{"compound": "Sn_i in amorphous WSi₂", "system": "relaxation started from the biggest holes in the network, averaged over sites", "method": "r²SCAN", "remark": "a learned potential made the glass", "Bader charge of Sn at rest [e]": 0.30, "volume enclosed by the zero-flux surfaces around Sn at its equilibrium site [Å^3]": 18.2, "Sn magmom, relaxed site [μ_B]": 0, "minimum interatomic distance to Sn at its resting site [Å]": 2.60}
{"compound": "β-Si₃N₄(0001) (6.0 NH₂/nm², 6.0 NH/nm²)", "system": "Sn atom (in a molecule with no bond to the surface; bonded to 4 N) of intact adsorbed Sn(NMe2)4, at a coverage of 0.67/nm²", "method": "r2SCAN on r2SCAN+rVV10 geometries", "atoms-in-molecules (AIM) charge on Sn in the ground state [e]": 2.09, "Bader charge of Sn with the core hole (hole charge included) [e]": 2.30, "number of electrons gained by the adsorbate on core-hole formation from Bader analysis, which overestimates the charge transfer": 0.07}
{"compound": "Sn on Ni's site in amorphous Ni50Zr50", "system": "mean over sites", "method": "r²SCAN", "remark": "a learned potential made the glass", "Bader charge of Sn [e]": -1.33, "volume assigned to tin by Bader partitioning of the charge density [Å^3]": 26.3, "local moment on the Sn atom [μ_B]": 0, "nearest-neighbor distance of Sn [Å]": 2.63}